Simulation summary

C1 F1 N2 Y1 (#63) was studied in r2SCAN, where its N quadrupolar coupling constant C$_{Q}$ (absolute value) equals 0.698 MHz, its highest nuclear quadrupole resonance frequency of nitrogen equals 0.585 MHz, its principal component of the electric field gradient at the fluorine site equals -5.56 ×10²¹ V/m² and its EFG asymmetry (F) equals 0.10.
Within r2SCAN, La2PdAl3 (R-3m) is found to have a Pd quadrupolar coupling constant C$_{Q}$ (absolute value) of 6.43 MHz, a highest nuclear quadrupole resonance frequency of palladium of 1.93 MHz, a principal component of the electric field gradient at the aluminum site of 1.52 ×10²¹ V/m², an EFG asymmetry (Al) of 0.01, an Al quadrupolar coupling constant C$_{Q}$ (absolute value) of 5.38 MHz and a highest nuclear quadrupole resonance frequency of aluminum of 1.61 MHz.